{"compound": "KCl", "system": "(001) film, about 12 Å thick, with Na for the outermost K", "method": "DFT (PBEsol)", "ionization potential (IP) [eV]": 6.8}